Compound & Space group & System & Theory & Result \\
\hline
NaBa$_{3}$Ta$_{2}$O$_{9}$ & P$\bar{3}$m1, no. 164 & +3.6% shear, axes [1$\bar{1}$00] and [11$\bar{2}$0] & DFT-r2SCAN & D(E) averaged from about 0.4 eV below to about 0.4 eV above E$_{F}$ 0.639 states/eV per atom; strain energy E$_{s}$ 3.675 meV per atom; τ$_{shear}$ 2.248 GPa \\
As4Te3 & R-3m & - & DFT-PBEsol & stiffness matrix element C33 69.34 GPa; stiffness matrix element C44 54.84 GPa; Hill-averaged Poisson ratio 0.235; isotropic aggregate V$_{P}$ 3.991 km/s; S-wave velocity of the polycrystalline material 2.349 km/s; θ$_{D}$^el 265.4 K \\